DFT results

According to r2SCAN+rVV10, a Pca2_1 HfO2 (001) slab in vacuum (6 cation layers) (polar axis c, 1×2 cell, with 1 × (F⁻ added on the positive face and O replaced by F on the negative face) per 52 Å² cell) (remark: not checked against measurements) has a ΔE_vac (P+ surface minus P− surface) of 0.44 eV.

At the r2SCAN on r2SCAN+rVV10 geometries level, a Pca2_1 ZrO2 (111) slab in vacuum (2 cation layers) (polar axis c, with 4 × (O replaced by 2 F) on each face per 46 Å² cell, faces named by its polarization as cut) (remark: not checked against measurements; the film left that phase as it relaxed, and what it became depends on the search; the phase may yet survive in DFT) shows a ΔE_vac (P+ surface minus P− surface) of -0.12 eV.